{"formula": "Ga0.75Sc0.25N with 8.33% cation-site B doping in the layered-hexagonal (h-BN-type) phase, layers held planar", "case": "cell and ions relaxed to zero stress, single Ga32Sc12B4N48 SQS cell", "xc": "LDA", "remark": "not checked against measurements", "energy relative to the wurtzite phase [meV per formula unit]": 241.3}
{"formula": "GaN in the NaCl (B1) structure containing 12.5% magnesium and 12.5% titanium on the metal sites", "case": "cell and ions relaxed to zero stress, single Ga36Mg6Ti6N48 SQS cell", "xc": "LDA", "remark": "the same calculation in r2SCAN+rVV10 missed its lab check", "energy relative to the wurtzite phase [meV per formula unit]": 502.0}
{"formula": "cubic zinc-blende AlN with Si substituted on 6.25% of the cation sites and 2.08% of the cation sites left vacant for charge compensation", "case": "cell and ions relaxed to zero stress, single Al44Si3N48 SQS cell", "xc": "r2SCAN+rVV10", "remark": "not checked against measurements", "energy relative to the wurtzite phase [meV per formula unit]": 51.3}
{"formula": "Ca+Ta co-substituted GaN in the zinc blende structure (cation site fractions: Ca 8.33%, Ta 4.17%)", "case": "cell and ions relaxed to zero stress, single Ga42Ca4Ta2N48 SQS cell", "xc": "r2SCAN+rVV10", "remark": "not checked against measurements", "energy relative to the wurtzite phase [meV per formula unit]": 66.3}
{"formula": "zinc blende GaN doped with 8.33% Nd on the cation sites", "case": "cell and ions relaxed to zero stress, single Ga44Nd4N48 SQS cell", "xc": "HSE06 on r2SCAN+rVV10 geometries", "remark": "not checked against measurements; sensitive to the k-mesh or electronic state", "energy relative to the wurtzite phase [meV per formula unit]": 27.3}
{"formula": "Mg+Hf co-substituted AlN in the zinc blende structure (cation site fractions: Mg 16.7%, Hf 16.7%)", "case": "cell and ions relaxed to zero stress, single Al32Mg8Hf8N48 SQS cell", "xc": "PBEsol", "remark": "not checked against measurements", "energy relative to the wurtzite phase [meV per formula unit]": 53.9}
{"formula": "NaCl-type ZnO with Cd substituting 33.3% of the cations", "case": "cell and ions relaxed to zero stress, single Zn32Cd16O48 SQS cell", "xc": "HSE06 on r2SCAN+rVV10 geometries", "remark": "the same calculation in r2SCAN+rVV10 missed its lab check", "energy relative to the wurtzite phase [meV per formula unit]": 212.5}
{"formula": "zinc blende AlN doped with 16.7% Gd on the cation sites", "case": "cell and ions relaxed to zero stress, single Al40Gd8N48 SQS cell", "xc": "LDA", "remark": "not checked against measurements", "energy relative to the wurtzite phase [meV per formula unit]": 70.5}
{"formula": "zinc blende AlN with Ca on 25% of the cation sites and Zr on 25% of the cation sites", "case": "stress-free, one quasi-random Al24Ca12Zr12N48 cell", "xc": "PBEsol", "remark": "not checked against measurements", "energy relative to the wurtzite phase [meV per formula unit]": 138.5}
{"formula": "AlN, layered hexagonal, buckling suppressed by constraint, cation-site dopants Zn (4.17%) and Ti (4.17%)", "case": "cell and ions relaxed to zero stress, single Al44Zn2Ti2N48 SQS cell", "xc": "r2SCAN", "remark": "not checked against measurements", "energy relative to the wurtzite phase [meV per formula unit]": 209.9}
{"formula": "zinc blende AlN doped with 8.33% B on the cation sites", "case": "cell and ions relaxed to zero stress, single Al44B4N48 SQS cell", "xc": "PBEsol", "remark": "not checked against measurements", "energy relative to the wurtzite phase [meV per formula unit]": 53.2}
{"formula": "layered hexagonal (held flat) AlN with Y on 4.17% of the cation sites", "case": "stress-free, one quasi-random Al46Y2N48 cell", "xc": "HSE06 on r2SCAN+rVV10 geometries", "remark": "not checked against measurements", "energy relative to the wurtzite phase [meV per formula unit]": 218.1}